Crystal & Theory & Remark & CBM effective mass [mₑ] \\
\hline
ilmenite-type LN & DFT-PBEsol & doubtful & 2.10 \\